Simulation summary

crystal; symmetry; case; method; remark; result
zinc beryllium selenide (ZnBe₃Se₄); P4̄3m; V_Se defect; r²SCAN with HSE06 band edges; further charges may be stable; "ε(2+/0) − Ev 1.44 eV; Ec − ε(2+/0) 2.12 eV; acceptor ionization energy (0/1-) 2.81 eV; Ec − ε(0/1-) 0.75 eV; ε(1-/2-) − Ev 3.19 eV; Ec − ε(1-/2-) 0.36 eV"
rutile MgF2; P42/mnm; interstitial Li, in the growth that favours it most; r²SCAN with HSE06 band edges; further charges may be stable; E_form (EF at midgap) -1.35 eV
strontium platinum zinc germanide (Sr₂Pt₃ZnGe₄); P4̄m2; (112)-oriented surface, top layer PtGe, then Sr₂PtZnGe₂; r2SCAN; -; work function φ 3.87 eV
titanium vanadium oxide (TiVO₃); R3c; -; r²SCAN+U; -; "E above hull 16 meV/atom; mass density 4.69 g/cc"
silver zinc tin telluride (Ag₂ZnSnTe₄); I4̄; Sn_Zn defect, at the chemical potential limit most favorable to the defect; r²SCAN+rVV10 with HSE06 band edges; further charges may be stable; E_form (EF at midgap) 1.18 eV
kononovite (NaMg(SO₄)F); -; (130)-oriented surface, top layer 2 O, then OF, from the bulk band edges; HSE06; -; E_vac − E_VBM 8.68 eV
Heusler Rh₂MnSn; -; (111)-oriented surface, top layer half a plane of Mn, then Rh; r2SCAN; -; work function φ 3.96 eV
ferroelectric orthorhombic hafnium(IV) oxide; -; Zr_Hf–Al_Hf pair; HSE06; the host may rearrange around Al_Hf–Zr_Hf(+2); "ε(2+/1+) − Ev 0.36 eV; Ec − ε(2+/1+) 5.72 eV"
ZrCoGa; P-62m; (10-10) surface, ending in half a plane of ZrCoGa over Ga; r2SCAN; -; specific surface energy 2.10 J m-2
chalcopyrite lithium aluminum ditelluride; -; Ni_Li defect; DD-RSH-CAM; -; "ε(1+/0) − Ev 2.12 eV; donor ionization energy (1+/0) 1.42 eV"
hexagonal-diamond germanium; -; Sb_Ge defect, at the chemical potential limit most favorable to the defect; r²SCAN with HSE06 band edges; further charges may be stable; E_form (EF at midgap) 0.80 eV
antifluorite K2PtCl6; Fm-3m; interstitial H; r²SCAN+rVV10 with HSE06 band edges; -; "0–0 transition energy for hole capture starting from charge state 0 1.99 eV; relaxation energy for hole capture in charge state 0 1.02 eV; mean energy of the phonons coupled to hole capture by a centre of charge 0 38 meV; classical activation energy for non-radiative capture of a hole by the defect with charge 0 0.23 eV; PL band maximum ħω_max for radiative capture of a VBM hole in charge state 0 0.97 eV; emission FWHM at 300 K for hole capture in charge state 0 0.59 eV"